First-principles data

RPBE on rescaled r²SCAN geometries predicts that the C–vacancy complex in cubic Au (space group Fm-3m) (equilibrated vacancies, P_CH4 = P_H2 = 1 bar, provided no compound phase forms) (remark: not checked against measurements) has a log10 of the solubility in C atoms per host atom (100 °C) of -64.4, a log10 of the solubility in C atoms per host atom (400 °C) of -32.9 and a log10 of the solubility in C atoms per host atom (800 °C) of -18.1.